First-principles data

r²SCAN predicts that a neutral Zr vacancy defect in NbZrHfN$_{3}$ (space group Imm2) (30-atom host supercell, chemical potentials taken from the elemental phases) has a ΔE$_{f}$ of 2.14 eV. PBEsol gives Ge replacing As (site 2 of 3) in AlGa$_{2}$In$_{3}$As$_{6}$ (space group P$\bar{4}$m2) (1 of 12 replaced) a ΔE$_{sub}$ of 1.08 eV. PET-OMat-S (machine-learned potential) gives the (100) surface of AgBiSCl2 (space group Cmcm) (8.0 Å film) a surface energy γ of 0.17 J m-2. rev-vdW-DF2 predicts that a 2D slab of carbon (C) (space group R$\bar{3}$m) (4 monolayers) has a cleavage energy E$_{cl}$ of 0.40 J m-2.